Computed values

formula & functional & result \\
\hline
Fe Σ5(310) GB + 2B & spin-polarised PBE & solute segregation energy -2.70 eV per solute; grain boundary embrittling potency -1.12 eV per solute; weakest-bound solute segregation energy -2.68 eV; dilation perpendicular to the boundary plane 0.520 angstrom \\
B-doped Ru Σ7(21-30) GB & VASP (PBEsol) & solute segregation energy -2.52 eV per solute; grain boundary embrittling potency -0.347 eV per solute; weakest-bound solute segregation energy -2.52 eV; dilation perpendicular to the boundary plane 0.358 angstrom \\
Σ5(310) Cu bicrystal with Nb at the boundary & DFT-PBE & solute segregation energy -1.40 eV per solute; grain boundary embrittling potency -0.862 eV per solute; weakest-bound solute segregation energy -1.40 eV; dilation perpendicular to the boundary plane 0.984 angstrom \\
Σ = 5 (310) CSL boundary in Fe with Be and Mo segregants & our DFT code (PBE) & solute segregation energy -0.523 eV per solute; grain boundary embrittling potency -0.436 eV per solute; dilation perpendicular to the boundary plane 1.01 angstrom \\
(Hf, W)-codoped Σ3(111) GB of Fe & our DFT code (PBE) & solute segregation energy -0.913 eV per solute; dilation perpendicular to the boundary plane 1.46 angstrom \\
Si-doped Ta Σ3(111) grain boundary & our DFT code (PBE) & solute segregation energy -2.03 eV per solute; grain boundary embrittling potency -0.603 eV per solute; weakest-bound solute segregation energy -2.03 eV; dilation perpendicular to the boundary plane 0.496 angstrom \\
Cu Σ5(310) with B and Ti & our DFT code (PBE) & solute segregation energy -1.18 eV per solute; grain boundary embrittling potency -0.680 eV per solute; dilation perpendicular to the boundary plane 1.12 angstrom \\
Cu Σ5(310) with Ta & VASP (PBEsol) & solute segregation energy -1.22 eV per solute; grain boundary embrittling potency -1.01 eV per solute; weakest-bound solute segregation energy -1.22 eV; dilation perpendicular to the boundary plane 0.964 angstrom \\